Calculated properties

In₂BiAs (space group I-42d) | DFT (r2SCAN) | magnetization M: 0.00 μB/atom
trizinc divanadate (Zn₃V₂O₈) (space group Cmce) | DFT (r2SCAN) | magnetization M: 0.00 μB/atom
Sr₃Ni₃Ga₄ (space group C2/m) | DFT (r2SCAN) | magnetization M: 0.00 μB/atom
Zr₅TiN₆ (space group P6₃/mcm) | DFT (r2SCAN) | magnetization M: 0.00 μB/atom
Sc4IrGa12 (space group Im-3m) | DFT (r2SCAN) | magnetization M: 0.00 μB/atom
Pb₃GeO₅ (space group P2₁) | r²SCANh | magnetization M: 0.00 μB/atom
Ruddlesden-Popper SrLa₂Al₂O₇ (space group I4/mmm) | r²SCAN+rVV10 | magnetization M: 0.00 μB/atom
Ca₃As₂P (space group P-62m) | DFT (r2SCAN) | magnetization M: 0.00 μB/atom
Al₂VO₅ (space group C2/c) | r²SCAN+U | magnetization M: 0.00 μB/atom
A15 V₃As | DFT (r2SCAN) | magnetization M: 0.00 μB/atom
InAsTe3 (space group P21/m) | r²SCAN+rVV10 | magnetization M: 0.00 μB/atom
Ca₅Si₂N₆ (space group C2/m) | DFT (r2SCAN) | magnetization M: 0.00 μB/atom
Li₆MgGa₂ (space group R-3m) | DFT (r2SCAN) | magnetization M: 0.00 μB/atom
Ca₇Hf(BO₃)₆ (space group R-3) | DFT (r2SCAN) | magnetization M: 0.00 μB/atom
Ag₂BeSnTe₄ (space group I-4) | r²SCAN+rVV10 | magnetization M: 0.00 μB/atom
δ-NbNi₃ | DFT (r2SCAN) | magnetization M: 0.00 μB/atom
HfTa2B6 (space group P6/mmm) | DFT (r2SCAN) | magnetization M: 0.00 μB/atom
Li₆PdZn₂ (space group R-3m) | DFT (r2SCAN) | magnetization M: 0.00 μB/atom
Mo₅As₄ (space group I4/m) | DFT (r2SCAN) | magnetization M: 0.00 μB/atom
Sr₆Ga₃O (space group Cmc2₁) | DFT (r2SCAN) | magnetization M: 0.00 μB/atom
LaCu₂GaGe (space group P4/nmm) | DFT (r2SCAN) | magnetization M: 0.00 μB/atom
CaV₃O₆ (space group P2₁/c) | r²SCAN+U | magnetization M: 0.50 μB/atom
Bi₂(TeO₄)(TeO₃)₂ (space group C2/c) | hybrid DFT (HSE06) | magnetization M: 0.00 μB/atom
cubic silicon diphosphide | DFT (r2SCAN) | magnetization M: 0.00 μB/atom
MnIr₄ (space group I4/m) | DFT (r2SCAN) | magnetization M: 0.00 μB/atom
Zr₅Sb₄ (space group P6₃/mcm) | revTPSS | magnetization M: 0.00 μB/atom
Ca₂Au₂Al (space group C2/c) | DFT (r2SCAN) | magnetization M: 0.00 μB/atom
AgVI₃ (space group R-3) | DFT (r2SCAN) (remark: the magnetic order is undecided) | magnetization M: 0.60 μB/atom
CdP4 (space group P21/c) | DFT (r2SCAN) | magnetization M: 0.00 μB/atom
BaPd2In (space group Pmmn) | DFT (r2SCAN) | magnetization M: 0.00 μB/atom
Sr3GeBr2 (space group C2/m) | DFT (r2SCAN) | magnetization M: 0.00 μB/atom
K₂Ga₂Sb₂O₇ (space group P-3m1) | DFT (r2SCAN) | magnetization M: 0.00 μB/atom